Computed values

hybrid DFT (HSE06) run on FeGa5 (I4/mcm) finished: magnetic moment = 0.4 μB per atom
DFT-PBEsol run on V3MnGa2C2 (P-6m2) finished: magnetic moment = 0.2 μB per atom
rSCAN run on Ca2MgRhO6 (R-3) (remark: not the ground state) finished: magnetic moment = 0.3 μB per atom
DFT (r2SCAN) run on MnFeCoNi9 (P4mm) finished: magnetic moment = 1.2 μB per atom
HSE12s run on Mn3Ga (Pmm2) finished: magnetic moment = 3.3 μB per atom [measured: Mn3Ga (D022, I4/mmm): saturation moment per atom = 0.26 μB]
vdW-DF-cx run on Co2Ag3Al3 (P4/mmm) finished: magnetic moment = 0.1 μB per atom
DFT (LDA) run on MnCu4Al5 (P4/mmm), keeping the MnCu4Zn5 lattice finished: magnetic moment = 0.2 μB per atom
DFT-PBEsol run on RbGdTe2 (R-3m) finished: magnetic moment = 1.8 μB per atom
vdW-DF-cx run on Fe6SiN2 (P-31m), 15 GPa finished: magnetic moment = 0.8 μB per atom
revTPSS run on MgCoAl4O8 (F-43m) finished: magnetic moment = 0.2 μB per atom
PBEsol+SOC run on FeNi5Al (P4/mmm) (remark: not the ground state) finished: magnetic moment = 0.0 μB per atom
DFT-PBEsol run on FeCoAs (P-62m) finished: magnetic moment = 0.7 μB per atom
DFT (r2SCAN) run on RbCrSe2O8 (P-3), keeping the RbCrS2O8 lattice finished: magnetic moment = 0.2 μB per atom
PBEsol+SOC run on TiCo (Pm-3m), (110) plane strained biaxially by -1% finished: magnetic moment = 0.3 μB per atom
hybrid DFT (HSE06) run on Fe5Pt4Ni (Pmmm), biaxially strained by +3.6% in the (001) plane, cell otherwise fixed finished: magnetic moment = 1.9 μB per atom
DFT (LDA) run on FeW3 (Fm-3m) finished: magnetic moment = 0.4 μB per atom